First-principles data

* a Si dangling bond (backed by three Si) near the interface of HfSiO4 on Si(001), 0.6 Å into the Si from interface 1, the upper (001) face of Si against HfSiO4, total charge 0, reaction: Si-H + HF → Si-F + H2: r²SCAN (remark: one path at one site in one model; not checked against measurements) activation barrier in the forward direction 1.30 eV, E_TS − E_FS 1.59 eV, ΔE = E_final − E_initial -0.29 eV
* rutile TiO2 (space group P42/mnm), Fe on Ti's site, net spin 4 μB at charge 0 and 5 μB at charge -1: HSE (remark: depends on the cell's size; such values missed their lab check) effective phonon energy ħΩ in charge state 0, along the 0/-1 configuration coordinate 33 meV, E_rel (q = -1, from the q = 0 geometry) 1.34 eV, S_HR in charge state -1, from the geometry of charge state 0 32, effective phonon energy ħΩ in charge state -1, along the 0/-1 configuration coordinate 36 meV, emission FWHM at 0 K for electron capture in charge state 0 0.60 eV
* interstitial H in amorphous In-W oxide (In:W = 14:1), Fermi level at the conduction band minimum, against ½H2: HISS (remark: a learned potential made the glass; the activation energy is too high, to judge by measurements on In-Ga-Zn oxides) standard deviation across samples of the minimum formation energy plus long-range diffusion barrier, charge +1 0.12 eV
* amorphous In-Ga-Zn-O (In:Ga:Zn = 3:2:1), O atom (bonded to 2 In and 1 Ga; 3.84 Å from the defect) at interstitial H (charge -1; as H on metal; nearest metals In at 1.8 Å, In at 1.9 Å, Zn at 3.0 Å, In at 3.2 Å and Ga at 3.2 Å): HSE06 on r2SCAN geometries (remark: such values missed their lab check; a learned potential made the glass; usually not the lowest form at this charge; includes a lasting rearrangement of the glass) C_Q(¹⁷O) 2.85 MHz